DFT-LDA predicts that the (101) surface plane of Zn2GeS4 (space group I-42m) (t_film = 4.7 Å) has an E_surf of 0.48 J m⁻². BLYP+D3 gives the (100) surface plane of ordered Ga0.2Al0.8P (space group I-4m2) (t_film = 7.8 Å) (remark: doubtful: it includes the strain energy of another functional's geometry) an E_surf of 1.09 J m⁻². DFT (PBE) gives the (10-10) surface plane of AuNi (space group R-3m) (t_film = 4.9 Å) an E_surf of 1.03 J m⁻². DFT (PBEsol) predicts that the (10-10) surface plane of NbTa2P3 (space group P-62m) (t_film = 19.7 Å) has an E_surf of 2.83 J m⁻². PET-OMat-S (machine-learned potential) gives the (110) surface plane of ordered Sc0.75In0.25N (space group P4/mmm) (t_film = 4.5 Å) an E_surf of 0.97 J m⁻². DFT-LDA gives the (111) surface plane of ruthenium metal (Ru) (space group Fm-3m) (t_film = 8.8 Å) (remark: doubtful: it includes the strain energy of another functional's geometry) an E_surf of 2.99 J m⁻². DFT (PBE) predicts that the (100) surface of GaIn2PAs2 (space group I-4m2) (8.4 Å film) has an E_surf of 0.51 J m⁻². RPBE gives the (0001) surface plane of Ag3Au (space group P63/mmc) (t_film = 7.0 Å) (remark: doubtful: it includes the strain energy of another functional's geometry) an E_surf of 0.48 J m⁻². PET-OMat-S (machine-learned potential) predicts that the (0001) surface plane of hexagonal close-packed lutetium (t_film = 21.9 Å) has an E_surf of 0.87 J m⁻². MACE-MPA-0 (machine-learned potential) gives the (100) surface plane of BeLiAs (space group P4/nmm) (t_film = 7.5 Å) an E_surf of 0.63 J m⁻². revPBE+D3(BJ) gives the (11-20) surface of wurtzite CdTe (space group P63mc) (6.9 Å film) (remark: doubtful: it includes the strain energy of another functional's geometry) an E_surf of 0.42 J m⁻². PET-OMAD-S (machine-learned potential) predicts that the (001) surface plane of calcium molybdate (CaMoO4) (space group I41/a) (t_film = 8.3 Å) has an E_surf of 0.46 J m⁻². vdW-DF predicts that the (110) surface of CoSbO4 (space group Imma) (8.4 Å film) has an E_surf of 0.94 J m⁻². DFT (PBE) gives the (100) surface plane of WTaGe2Si2 (space group C2/m) (t_film = 12.3 Å) an E_surf of 1.70 J m⁻². DFT-LDA gives the (001) surface of thenardite (Na2SO4) (space group Fddd) (12.5 Å film) (remark: doubtful: it includes the strain energy of another functional's geometry) an E_surf of 0.49 J m⁻². DFT (PBEsol) gives the (100) surface plane of Rb2SiBrI5 (space group I4mm) (t_film = 7.9 Å) an E_surf of 0.08 J m⁻².